magnesium zinc oxide (Mg₃Zn₂O₅) [Immm, #71] by DFT-PBEsol → cell volume per atom 9.5 Å3/atom
TiTaSi4 [F222] by DFT-PBEsol → cell volume per atom 14.1 Å3/atom
In₂Al₂P₃As [Cm, #8] by PET-OMat-S (machine-learned potential) → cell volume per atom 24.1 Å3/atom
Hf2TiS6 [C2/m] by SevenNet-l3i5+D3(BJ) (machine-learned potential) → cell volume per atom 20.5 Å3/atom